Computed values

Q: What does r2SCAN+rVV10 give for an F atom (in F3Ti; bonded to Ti; one of 3 alike) of the adsorbed product of the step N-H* + TiF4 → N-TiF3* + HF on (111)-oriented TiN with one NH on every N site of the next growth layer (adsorption density 1.08 nm⁻²) (remark: an idealized termination; the product may have lower forms)?
A: The interatomic distance between bonded F and Ti atoms is 1.80 angstrom and the height relative to the topmost heavy atom of the surface before adsorption is 2.5 angstrom.